DFT results

1. tetragonal (P42/nmc) ZrO2 doped with 12.5 cation% Si clustered on neighboring cation sites, stress-free, Zr28Si4O64 cell: LDA (remark: the same calculation in r2SCAN+rVV10 missed its lab check; the tetragonal cell is distorted, and is tetragonal only on average) mean static permittivity (at fixed strain) 30.0, lowest principal static permittivity (at fixed strain) 22.2, middle principal static permittivity (at fixed strain) 32.5, highest principal static permittivity (at fixed strain) 35.4
2. monoclinic (P21/c) ZrO2 with Se on 1.56% of the anion sites, stress-free, Zr32O63Se cell: r2SCAN mean static permittivity (at fixed strain) 21.3, lowest principal static permittivity (at fixed strain) 17.3, middle principal static permittivity (at fixed strain) 22.2, highest principal static permittivity (at fixed strain) 24.3
3. tetragonal (P42/nmc) phase of Hf0.5Zr0.5O2 with cation-site La on 6.25% of cation sites and anion-site F on 3.12% of anion sites, stress-free, one quasi-random Hf15Zr15La2O62F2 cell: PBEsol (remark: the same calculation in r2SCAN+rVV10 missed its lab check) mean static permittivity (at fixed strain) 57.1, lowest principal static permittivity (at fixed strain) 21.6, middle principal static permittivity (at fixed strain) 68.6, highest principal static permittivity (at fixed strain) 81.1
4. m-phase HfO2 (P21/c), uncompensated V_O site fraction 3.12%, stress-free, Hf32O62 cell: r2SCAN (remark: not checked against measurements) mean static permittivity (at fixed strain) 17.9, mean optical permittivity 4.97, lowest principal static permittivity (at fixed strain) 14.7, middle principal static permittivity (at fixed strain) 18.5, highest principal static permittivity (at fixed strain) 20.3
5. monoclinic (P21/c) ZrO2 with In on 12.5% of the cation sites and Nb on 12.5% of the cation sites, stress-free, one quasi-random Zr24In4Nb4O64 cell: LDA mean static permittivity (at fixed strain) 20.8, lowest principal static permittivity (at fixed strain) 16.6, middle principal static permittivity (at fixed strain) 22.2, highest principal static permittivity (at fixed strain) 23.6
6. vacancy-compensated La-doped HfO2 (monoclinic, P21/c) with 6.25% La on cation sites and 1.56% vacancies on O sites, stress-free, one quasi-random Hf30La2O63 cell: r2SCAN mean static permittivity (at fixed strain) 18.5, lowest principal static permittivity (at fixed strain) 15.6, middle principal static permittivity (at fixed strain) 19.4, highest principal static permittivity (at fixed strain) 20.7
7. monoclinic (P21/c) ZrO2 with Sc on 6.25% of the cation sites and Nb on 6.25% of the cation sites, stress-free, one quasi-random Zr28Sc2Nb2O64 cell: r2SCAN+rVV10 mean static permittivity (at fixed strain) 20.6, lowest principal static permittivity (at fixed strain) 16.5, middle principal static permittivity (at fixed strain) 21.8, highest principal static permittivity (at fixed strain) 23.4
8. Hf0.5Zr0.5O2 (Pca2₁) doped with Ti at 6.25% of the cation sublattice, (001) film at 0% biaxial strain, one quasi-random Hf15Zr15Ti2O64 cell: r2SCAN (remark: not checked against measurements) mean static permittivity (at fixed strain) 26.3, static permittivity normal to the film (at fixed strain) 28.2, mean optical permittivity 4.98, static permittivity along the long axis a (at fixed strain) 22.2, static permittivity along b (at fixed strain) 28.6, static permittivity along the polar axis c (at fixed strain) 28.2
9. polar orthorhombic (Pca21) Hf0.5Zr0.5O2 with Gd on 6.25% of the cation sites and compensating vacancies on 1.56% of the O sites, (001) film at +3% biaxial strain, one quasi-random Hf15Zr15Gd2O63 cell: r2SCAN+rVV10 (remark: not checked against measurements) mean static permittivity (at fixed strain) 27.2, static permittivity normal to the film (at fixed strain) 28.8, mean optical permittivity 4.81, static permittivity along the long axis a (at fixed strain) 21.4, static permittivity along b (at fixed strain) 31.4, static permittivity along the polar axis c (at fixed strain) 28.8
10. t-phase ZrO2 (space group P42/nmc) with 3.12 cation% C, stress-free, one quasi-random Zr31CO64 cell: PBEsol (remark: the same calculation in r2SCAN+rVV10 missed its lab check; the cell is held, and may deform if free) mean static permittivity (at fixed strain) 49.8, lowest principal static permittivity (at fixed strain) 22.4, middle principal static permittivity (at fixed strain) 51.1, highest principal static permittivity (at fixed strain) 75.8
11. t-phase Hf0.5Zr0.5O2 (P42/nmc) with 18.8% Dy (cation-site basis) and 4.69% compensating O vacancies (O-site basis), stress-free, one quasi-random Hf13Zr13Dy6O61 cell: r2SCAN+rVV10 (remark: this method missed its lab check; the tetragonal cell is distorted, and is tetragonal only on average; nearer to cubic than to tetragonal) mean static permittivity (at fixed strain) 29.3, lowest principal static permittivity (at fixed strain) 26.2, middle principal static permittivity (at fixed strain) 27.3, highest principal static permittivity (at fixed strain) 34.4
12. vacancy-compensated Ca-doped ZrO2 (monoclinic, P21/c) with 3.12% Ca on cation sites and 1.56% vacancies on O sites, clamped to the polar phase's (001) plane at 0% biaxial strain, in its own lowest orientation, one quasi-random Zr31CaO63 cell: r2SCAN (remark: not checked against measurements) mean static permittivity (at fixed strain) 20.0, static permittivity normal to the film (at fixed strain, with its long axis along the film's normal and its twofold axis in the film's plane) 16.8, mean optical permittivity 4.81, lowest principal static permittivity (at fixed strain) 16.5, middle principal static permittivity (at fixed strain) 21.6, highest principal static permittivity (at fixed strain) 21.9
13. aluminum- and silicon-doped Pca2_1 ZrO2 with the two dopants on 6.25% and 3.12% of the cation sites respectively and 1.56% of the O sites vacant for charge compensation, stress-free, one quasi-random Zr29Al2SiO63 cell: r2SCAN (remark: the polar phase is strongly distorted) mean static permittivity (at fixed strain) 30.8, static permittivity along the long axis a (at fixed strain) 20.6, static permittivity along b (at fixed strain) 31.1, static permittivity along the polar axis c (at fixed strain) 40.8
14. Ruddlesden-Popper Sr3Ti2O7 supercell (2 f.u.) containing 1 La and 1 Na on the Sr sublattice, lowest arrangement found, stress-free, space group P1, the ideal Ruddlesden-Popper cell's axes a ≤ b, single domain at 0 K and fixed strain: r2SCAN+rVV10 with PBEsol's Born charges and ε∞ (remark: this method missed its lab check; the cell is polar, so this may be a frozen ferroelectric's response) mean static permittivity 83.8, static permittivity along a 109, static permittivity along b 121, static permittivity along c 21.5
15. HfO2 with the monoclinic P21/c crystal structure, clamped to the polar phase's (111) plane at -1% biaxial strain, in its own lowest orientation: r2SCAN+rVV10 (remark: not checked against measurements; the monoclinic phase is strongly distorted) mean static permittivity (at fixed strain) 21.3, static permittivity normal to the film (at fixed strain, with its long axis at about 55° to the film's normal, its twofold axis at about 55° to the film's normal and the normal within its acute angle) 19.5, mean optical permittivity 4.56, lowest principal static permittivity (at fixed strain) 14.6, middle principal static permittivity (at fixed strain) 20.7, highest principal static permittivity (at fixed strain) 28.6
16. vacancy-compensated Mg-doped Hf0.5Zr0.5O2 (monoclinic, P21/c) with 6.25% Mg on cation sites and 3.12% vacancies on O sites, clamped to the polar phase's (001) plane at 0% biaxial strain, in its own lowest orientation, one quasi-random Hf15Zr15Mg2O62 cell: r2SCAN+rVV10 (remark: not checked against measurements) mean static permittivity (at fixed strain) 17.6, static permittivity normal to the film (at fixed strain, with its long axis along the film's normal and its twofold axis in the film's plane) 15.3, mean optical permittivity 4.60, lowest principal static permittivity (at fixed strain) 15.2, middle principal static permittivity (at fixed strain) 18.8, highest principal static permittivity (at fixed strain) 18.9
17. Hf0.5Zr0.5O2 in the tetragonal P42/nmc phase with 6.25% indium and 6.25% tantalum substitution on the cation sublattice, stress-free, one quasi-random Hf14Zr14In2Ta2O64 cell: HSE06 (remark: the same calculation in r2SCAN+rVV10 missed its lab check) mean static permittivity (at fixed strain) 67.5, lowest principal static permittivity (at fixed strain) 18.1, middle principal static permittivity (at fixed strain) 82.2, highest principal static permittivity (at fixed strain) 102.1
18. polar orthorhombic (Pca21) HfO2 with Sr on 3.12% of the cation sites and compensating vacancies on 1.56% of the O sites, (001) film at -3% biaxial strain, one quasi-random Hf31SrO63 cell: LDA (remark: not checked against measurements) mean static permittivity (at fixed strain) 19.6, static permittivity normal to the film (at fixed strain) 21.2, mean optical permittivity 5.14, static permittivity along the long axis a (at fixed strain) 17.4, static permittivity along b (at fixed strain) 20.3, static permittivity along the polar axis c (at fixed strain) 21.2
19. superlattice of alternating rutile TiO2 and GeO2 layers in the (100) orientation, 3 and 1 cation planes in turn, stress-free, space group P2/m, the ideal rutile cell's axes, single domain at 0 K and fixed strain: LDA (remark: the same calculation in r2SCAN+rVV10 missed its lab check; undoped rutile TiO2 comes out much too soft) mean static permittivity 94.9, static permittivity normal to the layers 46.9, static permittivity along a 47.0, static permittivity along b 57.7, static permittivity along c 180
20. vacancy-compensated Al-doped ZrO2 (monoclinic, P21/c) with 6.25% Al on cation sites and 1.56% vacancies on O sites, clamped to the polar phase's (001) plane at +3% biaxial strain, in its own lowest orientation, one quasi-random Zr30Al2O63 cell: r2SCAN+rVV10 (remark: not checked against measurements) mean static permittivity (at fixed strain) 19.4, static permittivity normal to the film (at fixed strain, with its long axis in the film's plane and its twofold axis in the film's plane) 21.2, mean optical permittivity 4.73, lowest principal static permittivity (at fixed strain) 16.6, middle principal static permittivity (at fixed strain) 19.9, highest principal static permittivity (at fixed strain) 21.6
21. polar orthorhombic HfO2 containing Zr on 25% of the cation sites in a planar arrangement, adjacent cation planes normal to the b axis being filled in turn, stress-free, Hf24Zr8O64 cell: r2SCAN+rVV10 mean static permittivity (at fixed strain) 21.9, static permittivity along the long axis a (at fixed strain) 19.4, static permittivity along b (at fixed strain) 23.8, static permittivity along the polar axis c (at fixed strain) 22.5
22. P21/c ZrO2 co-doped with 12.5% Gd and 6.25% Ti on the cation sublattice, charge-compensated by vacancies on 3.12% of O sites, stress-free, one quasi-random Zr26Gd4Ti2O62 cell: PBEsol mean static permittivity (at fixed strain) 21.9, lowest principal static permittivity (at fixed strain) 17.4, middle principal static permittivity (at fixed strain) 22.3, highest principal static permittivity (at fixed strain) 26.0
23. 4-formula-unit SrTiO3 perovskite supercell with 3 Ba substituted for Sr, lowest arrangement found, (001) film clamped to the lattice of SrMoO3, space group Pm, pseudocubic axes a ≤ b, single domain at 0 K and fixed strain: r2SCAN+rVV10 with PBEsol's Born charges and ε∞ (remark: this method missed its lab check; functionals disagree over twofold along one direction; for one orientation of the dopants; the cell is polar, so this may be a frozen ferroelectric's response; omits the quantum motion that keeps real SrTiO3 non-polar) mean static permittivity 83.5, static permittivity normal to the film 47.5, static permittivity along a 102, static permittivity along b 102, static permittivity along c 47.5
24. polar orthorhombic (Pca21) HfO2 with Al on 6.25% of the cation sites and compensating vacancies on 1.56% of the O sites, (001) film at -1% biaxial strain, one quasi-random Hf30Al2O63 cell: r2SCAN+rVV10 (remark: not checked against measurements) mean static permittivity (at fixed strain) 22.3, static permittivity normal to the film (at fixed strain) 25.9, mean optical permittivity 4.64, static permittivity along the long axis a (at fixed strain) 18.9, static permittivity along b (at fixed strain) 22.0, static permittivity along the polar axis c (at fixed strain) 25.9
25. lanthanum- and cerium-doped Pca2_1 Hf0.5Zr0.5O2 with the two dopants on 6.25% and 3.12% of the cation sites respectively and 1.56% of the O sites vacant for charge compensation, stress-free, one quasi-random Zr15Hf14La2CeO63 cell: r2SCAN mean static permittivity (at fixed strain) 25.7, static permittivity along the long axis a (at fixed strain) 22.1, static permittivity along b (at fixed strain) 27.1, static permittivity along the polar axis c (at fixed strain) 27.8
26. tetragonal-phase Hf0.5Zr0.5O2 with space group P42/nmc, clamped to the polar phase's (001) plane at -1% biaxial strain, in its own lowest orientation, one quasi-random Hf16Zr16O64 cell: LDA (remark: the same calculation in r2SCAN+rVV10 missed its lab check) mean static permittivity (at fixed strain) 43.8, static permittivity normal to the film (at fixed strain, with its fourfold axis in the film's plane) 59.3, lowest principal static permittivity (at fixed strain) 18.9, middle principal static permittivity (at fixed strain) 53.2, highest principal static permittivity (at fixed strain) 59.3
27. perovskite (CaTiO3)_8 containing 4 Ca-site Y and 4 Ti-site Al, one quasi-random cell, stress-free, space group P1, pseudocubic axes a ≤ b ≤ c, single domain at 0 K and fixed strain: PBEsol (remark: the same calculation in r2SCAN+rVV10 missed its lab check; the perovskite cell's tilts and polarity may come from its cation order; the cell is polar, so this may be a frozen ferroelectric's response; r2SCAN+rVV10 overestimates undoped CaTiO3's permittivity) mean static permittivity 36.5, static permittivity along a 39.4, static permittivity along b 37.5, static permittivity along c 32.8
28. Te-doped monoclinic HfO2 (P21/c) with 3.12% of cation sites substituted, stress-free, one quasi-random Hf31TeO64 cell: r2SCAN mean static permittivity (at fixed strain) 18.3, lowest principal static permittivity (at fixed strain) 15.3, middle principal static permittivity (at fixed strain) 19.1, highest principal static permittivity (at fixed strain) 20.3
29. polar orthorhombic (Pca21) ZrO2, (011) film at 0% biaxial strain: r2SCAN+rVV10 (remark: not checked against measurements) mean static permittivity (at fixed strain) 25.0, static permittivity normal to the film (at fixed strain) 26.8, mean optical permittivity 5.06, static permittivity along the long axis a (at fixed strain) 21.4, static permittivity along b (at fixed strain) 26.9, static permittivity along the polar axis c (at fixed strain) 26.7
30. polar orthorhombic (Pca21) ZrO2 with Er on 6.25% of the cation sites and compensating vacancies on 1.56% of the O sites, (001) film at +2% biaxial strain, one quasi-random Zr30Er2O63 cell: PBEsol (remark: not checked against measurements) mean static permittivity (at fixed strain) 28.9, static permittivity normal to the film (at fixed strain) 30.4, mean optical permittivity 5.42, static permittivity along the long axis a (at fixed strain) 23.7, static permittivity along b (at fixed strain) 32.6, static permittivity along the polar axis c (at fixed strain) 30.4
31. perovskite phase of CaZrO3, (111) film at +2% biaxial strain, space group P21/c, pseudocubic axes a ≤ b ≤ c, single domain at 0 K and fixed strain: r2SCAN+rVV10 with PBEsol's Born charges and ε∞ (remark: not checked against measurements) mean static permittivity 42.4, static permittivity normal to the film 40.9, static permittivity along a 31.0, static permittivity along b 31.0, static permittivity along c 65.1
32. polar orthorhombic (Pca21) ZrO2 with Ge on 6.25% of the cation sites and uncompensated vacancies on 3.12% of the O sites, stress-free, one quasi-random Zr30Ge2O62 cell: HSE06 (remark: not checked against measurements) mean static permittivity (at fixed strain) 25.1, mean optical permittivity 4.70, static permittivity along the long axis a (at fixed strain) 22.3, static permittivity along b (at fixed strain) 25.7, static permittivity along the polar axis c (at fixed strain) 27.2